rSCAN run on Fe₃CaO₄ (No. 221) (remark: doubtful: the run may have ended in a false, metastable or unconverged electronic or spin state) finished: N(E) within ~0.4 eV of EF = 0.617 states/eV per atom, spin polarization around the Fermi energy = -99.92 %
DFT (r2SCAN) run on Pt₃PdCoFe₅ (No. 25) finished: cell volume per atom = 13.5 Å³ per atom
r²SCAN+D3(BJ)-ATM run on In₆Pd₅ (No. 12), neutral vacancy on the In sublattice (V_In) (13-fold site), 33-atom cell finished: N(E) within ~0.4 eV of EF = 0.351 states/eV per atom
r²SCAN+SOC run on Ni₆ScGe₄ (No. 187), Bi atom occupying a Ge lattice site (Bi_Ge) (9-fold site), 1 in 12 (remark: doubtful: it includes the strain energy of another functional's geometry) finished: substitution energy E_sub = 2.55 eV
DFT (r2SCAN) run on Sr₂As (No. 139), (100) surface plane, 4.8 Å film finished: surface energy γ = 0.31 J m⁻²
DFT (r2SCAN) run on Ca₃BSbO₃ (No. 194), Cl atom occupying an O lattice site (Cl_O), 1 in 18 finished: a = 5.182 angstrom, cell parameter along the c axis = 12.78 angstrom, average nearest-neighbor distance at the doped site = 1.858 angstrom, change in average atomic volume = 2.183 %
DFT-PBEsol run on Cu₂Ni₃ (No. 166), (10-11) surface plane, 4.3 Å film finished: vacuum work function = 4.81 eV
rVV10 run on VZrHfS₆ (No. 8) finished: formation energy per atom = -1.40 eV/atom
DFT (r2SCAN) run on delafossite CoPdO₂ (No. 166), Ni atom occupying a Co lattice site (Ni_Co), 1 in 7 finished: a = 2.836 angstrom, cell parameter along the c axis = 17.77 angstrom, mean dopant–neighbour distance over the 6 closest atoms = 1.948 angstrom, change in average atomic volume = 0.798 %
DFT (r2SCAN) run on Ga₄Cu₃ZnEu₂ (No. 8) finished: cell volume per atom = 18.2 Å³ per atom
HISS run on SnGeTe3 (P-31m), sheet, 2 layers finished: calculated bandgap = 0.00 eV
DFT (r2SCAN) run on stannite-type HgCu₂GeS₄, Nb atom occupying a Hg lattice site (Nb_Hg), 1 in 5 finished: a = 5.489 angstrom, cell parameter along the c axis = 10.53 angstrom, mean dopant–neighbour distance over the 4 closest atoms = 2.405 angstrom, change in average atomic volume = -0.292 %
WC run on indium monotelluride (InTe) (No. 140), (101) surface plane, 10.8 Å film finished: vacuum work function = 4.23 eV
PBEsol+DMFT run on FeTlNa₂O₄ (No. 10), Hf atom occupying a Tl lattice site (Hf_Tl), 1 in 4 finished: largest screened d-shell local moment in the paramagnetic phase = 4.773 Bohr magnetons, instantaneous d-shell moment (maximum over sites) = 4.795 Bohr magnetons
DFT-PBEsol run on AuCo₈ (No. 139), (001) surface plane, 5.3 Å film finished: N(E) within ~0.2 eV of EF = 1.344 states/eV per atom, spin polarization around the Fermi energy = -77.70 %, maximum local spin moment = 1.880 Bohr magnetons
WC run on Al₅NiPtBa (No. 44), (100) surface plane, 4.1 Å film finished: N(E) within ~0.2 eV of EF = 0.502 states/eV per atom
hybrid DFT (HSE06) run on ordered HfSn₀.₅Si₀.₅O₄ (No. 44) (remark: doubtful: it includes the strain energy of another functional's geometry) finished: formation energy referenced to the Immm phases of Sn₃SiO₈ and Hf₃SiO₈ = 18.72 meV per atom
SOGGA run on Ag₃LiCl₄ (No. 121) finished: formation energy per atom = -0.72 eV/atom
hybrid DFT (HSE06) run on TaInOBr₄ (No. 5), ultrathin sheet, 2 layers finished: E_vac − E_VBM = 6.55 eV
DFT (r2SCAN) run on ZrIrCu (Cmcm) finished: cell volume per atom = 16.4 Å³ per atom
PET-OMAD-S (machine-learned potential) run on Al₅AsTeSe₃ (No. 44) finished: formation energy per atom = -0.39 eV/atom
vdW-DF2 run on PdCs₂TeO₆ (No. 164), (11-20) surface plane, 12.8 Å film (remark: doubtful: it includes the strain energy of another functional's geometry) finished: surface energy γ = 0.38 J m⁻²
DFT (LDA) run on Mg3V2O8 (R-3m) finished: calculated bandgap = 3.16 eV; vs experimental value: Mg3V2O8 (Cmce): optical gap 3.85 eV (fundamental absorption boundary, optical absorption)
r²SCAN+SOC run on ordered Hf₀.₂Zr₀.₄Ti₀.₄N (No. 71), (010) surface plane, 8.9 Å film finished: vacuum work function = 2.25 eV
r²SCAN+D3(BJ) run on AsP (No. 11) finished: average layer spacing d_avg = 4.506 angstrom
DFT (r2SCAN) run on copper antimony disulfide (CuSbS₂) (No. 2), neutral vacancy on the S sublattice (V_S) (3-fold site), 32-atom cell, from the pure elements finished: defect formation energy = 1.99 eV
hybrid DFT (HSE06) run on MoTiC (No. 160), Ta atom occupying a Mo lattice site (Ta_Mo) (site 2 of 2), 1 in 8 finished: N(E) within ~0.4 eV of EF = 0.529 states/eV per atom
rev-vdW-DF2 run on ordered Ta₀.₅Nb₀.₅As₀.₅P₀.₅ (No. 1), Mo atom occupying a Nb lattice site (Mo_Nb) (next to 2 As and 4 P), 1 in 12 (remark: doubtful: it includes the strain energy of another functional's geometry) finished: substitution energy E_sub = 1.00 eV
BEEF-vdW run on YCu4Ga8 (C2/m), neutral Cu vacancy, 26-atom cell, from the pure elements (remark: doubtful: it includes the strain energy of another functional's geometry) finished: defect formation energy = -0.02 eV
PET-MAD-S 1.6 (machine-learned potential) run on NbHfCN (No. 156), (11-20) surface plane, 6.2 Å film finished: surface energy γ = 3.10 J m⁻²
PBEsol+DMFT run on InCo₃ (No. 221) finished: largest screened d-shell local moment in the paramagnetic phase = 1.023 Bohr magnetons, instantaneous d-shell moment (maximum over sites) = 1.629 Bohr magnetons, mass enhancement factor = 3.402
r²SCAN+D3(BJ) run on Rh2O3(II)-type alumina, P atom occupying an Al lattice site (P_Al), 1 in 16 finished: substitution energy E_sub = 6.72 eV